Simulation summary

Task: estimate the DFT-r2SCAN result for CeSrN2 (space group Pmm2, orthorhombic).
Answer: ΔEf -1.33 eV per atom

Task: estimate the rev-vdW-DF2 result for ZnGe3As2 (space group I-4m2).
Answer: ΔEf -0.08 eV per atom

Task: estimate the r2SCAN+rVV10 result for Ni2ZnF6 (space group P-31m, trigonal).
Answer: ΔEf -2.37 eV per atom

Q: What does r2SCANh give for Mg8RbSe8Br (space group Imm2, orthorhombic)?
A: The ΔEf is -1.50 eV per atom.

Q: What does DFT-r2SCAN give for Ti6Co8Ni8Si7 (space group Fm-3m)?
A: The ΔEf is -0.62 eV per atom.

Q: What does r2SCAN+U+rVV10 give for MoFeI5 (space group C2/m, monoclinic)?
A: The ΔEf is -0.41 eV per atom.

Task: estimate the DFT-r2SCAN result for OsN4F3 (space group Cc).
Answer: ΔEf -0.83 eV per atom

Task: estimate the DFT-PBE result for Bi2TeO6 (space group Cmce, orthorhombic).
Answer: ΔEf -1.11 eV per atom